First-principles data

Within BEEF-vdW, Pb2SiGe2 (Cm) (on the lattice of Sn2SiGe2) is found to have a computed band gap of 0.00 eV.
Within HSE06, In2Ti2O7 (C2/m) (-1% biaxial strain in the (001) plane) is found to have a computed band gap of 4.91 eV.